- Ge2Si in I-4m2, +1% biaxial strain in the (001) plane: LDA V/N 21.8 Å³ per atom
- K₂PbClF₆ in Fm3̄m, #225: PBEsol V/N 20.9 Å³ per atom
- CdHgSTe in Pmm2, #25: r2SCAN E_form -0.40 eV per atom
- Tl₂AuCuO₂ in C2/m, #12: r2SCAN calculated band gap Eg 0.98 eV